- V_O–NH complex near the a-SiO2/a-InGaZnO4 interface (model 2), depth in a-InGaZnO4 = 1.3 Å, relative to interface 2: HSE06 hybrid DFT (remark: one site in one model; the passivant doesn't stay bonded at the defect; the defect moves or rebonds away from this site) spin-only total magnetic moment of the supercell, charge state +5 1 Bohr magnetons, maximum Hirshfeld spin moment on a single atom (N), charge state +5 0.53 Bohr magnetons
- C interstitial near the polar-face interfaces of SiO2 on 4H-SiC, model 3, 5.4 Å into 4H-SiC from interface 2, C face (000-1) of 4H-SiC against SiO2, bonded to 1 C + 2 Si at charge +2 and to 4 Si at charge -2: HSE06 hybrid DFT (remark: one site in one model) spin-only total magnetic moment of the supercell, charge state +1 1 Bohr magnetons, shortest bond distance from the C atom, to a neighboring C, charge state +1 1.303 Å, intrinsic atomic orbital (IAO) partial charge of C in charge state +1 -0.51 e, maximum Hirshfeld spin moment on a single atom (C), charge state +1 0.37 Bohr magnetons